[BSE on r2SCAN] CsLa2AgS4 (space group Cmcm): S K-edge linear dichroism = 0.13 Mb, E_CBM − E_peak for the first S K-edge XANES peak (BSE) = -3.0 eV
[r²SCAN] Sc2WO6 (space group P321): G = 74 GPa, modulus of elasticity = 195 GPa
[r²SCAN] Fe2Be (space group I4/mcm), (321) surface plane: surface formation energy = 2.7 J/m^2
[HSE06] Sc2OSe2 (space group C2/m): magnetic moment = 0.0 μ_B/atom
[r2SCAN+U+rVV10] SrMnCl4 (space group P2/c): bulk modulus = 39 GPa
[r2SCAN+rVV10, an upper bound] LuGaO3 (space group P6_3cm): polar well depth = 4.2 meV/atom, polarization switching barrier = 4.2 meV/atom
[r²SCAN] V2RuC (space group P6_3/mmc): G = 87 GPa, modulus of elasticity = 237 GPa
[r2SCAN+U] Ca2W3O8 (space group Cm): mean atomic volume = 13 Å³/atom
[r2SCAN+rVV10] ZrTe (space group P-6m2): light transmittance τ_v of a layer of thickness 200 nm under daylight illumination = 0.00 %, plasmonic quality factor −ε_1/ε_2 at 555 nm = 0.00, reflectivity R(λ = 555 nm) = 42 %, variation of reflectance R with polarisation at 555 nm = 3 points
[an independent-particle absorption spectrum (r2SCAN, shifted to HSE06's gap)] Ba2La2Se5 (space group Cmce): theoretical absorption onset offset E_onset − E_g = 0.09 eV, birefringence at 589 nm = 0.104, refractive index at 589 nm = 2.75
[DD-RSH-CAM with spin-orbit coupling] ScInS3 (space group Cmc2_1): theoretical E_g^dir − E_g (DD-RSH-CAM) = 0.08 eV
[r²SCAN] LaAuO3 (space group P2_1/c): E_f = -2.0 eV per atom
[r²SCAN] Y2AlGe3 (space group Pnma), (201) surface plane: surface formation energy = 0.9 J/m^2
[HSE06] wurtzite lithium bromide: theoretical bandgap energy = 6.2 eV [measured: LiBr (NaCl structure, Fm-3m): band gap = 7.6 eV]
[HSE06] CaIn2P2 (space group P6_3/mmc) (remark: without LO-TO splitting): highest phonon wavenumber at q = 0 (without LO–TO splitting) = 306 cm⁻¹
[r2SCAN+U] BaSrCu2O4 (space group P4/mmm) (remark: without scattering by spins): lattice thermal conductivity along the a axis at 300 K from the Boltzmann transport equation with r2SCAN+U = 8.42 W m⁻¹ K⁻¹, b-axis lattice thermal conductivity κ_l at T = 300 K from Boltzmann transport theory at the r²SCAN+U level = 8.42 W m⁻¹ K⁻¹, κ_L along c at 300 K (r2SCAN+U, phonon BTE) = 3.66 W m⁻¹ K⁻¹, phonon thermal conductivity κ_ph in the direction where it is highest, from the Boltzmann equation with r2SCAN+U at 300 K = 8.42 W m⁻¹ K⁻¹, directionally averaged isotopically pure lattice thermal conductivity κ_lat at 300 K from the Boltzmann transport equation with r²SCAN+U = 6.88 W m⁻¹ K⁻¹